DFT results

When CaZnGe2N4 [I-4] is calculated with DFT-PBEsol, the electron band mass is 0.19 m0.

We ran MN12-L on KCuH₂ (potassium copper hydride) [I4̄2d] (remark: doubtful) and found that its electron band mass is 0.45 m0.

When CsRb2TcO4 [I-42m] is calculated with vdW-DF2, the electron band mass is 1.12 m0.

We ran rVV10 on Al3GaS4I4 [Cm] and found that its electron band mass is 0.40 m0.

We ran DFT (LDA) on a 2D slab of ScSeCl [Pmmn] (2 layers) (remark: doubtful) and found that its electron band mass is 1.75 m0.

When Li₂BaSrSb₂ (lithium barium strontium antimonide) [P3̄m1] is calculated with r2SCAN+D3(BJ)-ATM, the electron band mass is 0.39 m0.

When Ba₃CaO₄ (barium calcium oxide) [Pm3̄m] is calculated with HSE12, the electron band mass is 0.51 m0.

We ran DFT-r2SCAN on Sc₃BiSe₆ (scandium bismuth selenide) [P2₁/m] and found that its electron band mass is 1.31 m0.